First-principles data

Q: What does SevenNet-0+D3(BJ) (machine-learned potential) give for AlGaCu₂S₄ (I-4, no. 82) (uniaxial [110] strain of +1.5%)?
A: The ΔE vs. the undeformed cell is 1.010 meV atom⁻¹ and the tension-positive uniaxial stress is 1.155 GPa.